First-principles data

crystal	space group	system	functional	remark	result
alpha-aluminum oxide	-	Tc on the Al site, net spin moment: 1 μB for charge -1, 0 μB for charge -2	HISS	a lower electronic state was found; such values missed their lab check	ΔE$_{rel}$ at q = -1, initial geometry q = -2 1.32 eV; Huang–Rhys factor on the q = -1 potential energy surface, starting from the q = -2 structure 19; effective phonon energy ħΩ in charge state -1, along the -1/-2 configuration coordinate 60 meV; ΔE$_{rel}$ at q = -2, initial geometry q = -1 1.24 eV; Huang–Rhys factor on the q = -2 potential energy surface, starting from the q = -1 structure 18; effective phonon energy ħΩ in charge state -2, along the -1/-2 configuration coordinate 58 meV
a-In-Zn-O (cation ratio In:Zn = 1:1)	-	10 non-hydroxyl O atoms (those within 4 Å of the defect) at interstitial H (charge -1; as a hydroxyl; nearest metals Zn at 2.5 Å, Zn at 2.7 Å, In at 2.8 Å, In at 2.8 Å and In at 3.0 Å)	DFT (r2SCAN)	not checked against measurements; a learned potential made the glass; it may ionize in a larger cell; metals trap two of the electrons, and in HSE06 such forms are almost never as stable as charge +1; without the cell's charged background, about 0.2 eV higher per unit of positive charge	average defect-induced change in the initial-state O 1s binding energy of the same atoms -0.10 eV
a-In–Ga–Zn–O with cation ratio In:Ga:Zn = 1:4:1	-	Zn atom (neighbours O at 1.99, 2.07, 2.11 and 2.49 Å; H at 1.72 Å; nearest metal Ga at 2.93 Å; 1.72 Å from the defect) at an O vacancy holding two H (charge +2; as one H on metal and a hydroxyl; the missing O was bonded to 1 In, 1 Ga and 1 Zn; nearest metals Ga at 2.1 Å, Zn at 2.2 Å, In at 2.7 Å, Ga at 2.8 Å and Zn at 3.1 Å)	DFT (r2SCAN)	not checked against measurements; a learned potential made the glass; without the cell's charged background, about 0.2 eV higher per unit of positive charge; with the core hole its sign may differ	initial-state ΔBE(Zn 1s) vs. the Zn mean in the defect-free film 1.30 eV; Zn 1s BE shift (initial state only, same atom, defective minus pristine) 0.80 eV
low-cristobalite SiO$_{2}$(101) carrying 4.9 single silanol (≡Si–OH) sites per nm²	-	etch step (*O)3SiF + Cl2(g) → (*O)2SiClF + *OCl (Cl2 breaking the Si-O back bond), 1.63 nm² surface cell	r2SCAN+rVV10	-	vacuum-aligned HOMO level of the starting slab -8.21 eV; LUMO level of the slab before the etch step (E$_{vac}$ = 0) -1.53 eV; dipole change Δμ per cell along the outward surface normal (TS minus starting surface) -0.02 e Å
the reactant complex of the gas-phase ligand exchange RhF6 + Ga(CH3)3 → Rh(CH3)F5 + Ga(CH3)2F	-	quartet	ωB97M-V//ωB97X-D3(BJ)	not checked against measurements	H$_{rel}$ (298 K, separated reactants as zero) -335.2 kJ/mol
F-terminated m-ZrO$_{2}$($\bar{1}$11) (18.0 F nm⁻²)	-	reaction Zr(SCH3)2* + 2 F* → Zr vacancy + ZrF2(SCH3)2(g) at a top Zr atom (originally bonded to 6 F; already out on the surface, 6.4 Å from its lattice site), after surface restructuring, in a cell of 1.33 nm²	HSE06-D3(BJ)//r2SCAN+rVV10	not checked against measurements; a state may be metastable; includes a rearrangement of the surface; the surface has many rebuilt forms, and lower ones may exist; the surface is metastable, as it has a lower form	E$_{des}$ of the etch product 3.76 eV
single Si adatom on the Pd(100) surface	-	-	DFT-PBEsol	-	energy change on swapping places with a surface atom 0.258 eV
ZrF$_{4}$ (bulk)	C2/c	etch reaction ZrF4(s) + N2H4(g) → ZrF4(N2H4)(g)	ωB97M-V//r2SCAN+rVV10	only r2SCAN+rVV10 has a lab check's verdict	overall reaction energy per atom removed 1.54 eV